Simulation summary

According to r2SCAN, PtRuO₄ (space group P2₁/c) has a cell volume per atom of 10.7 A^3/atom.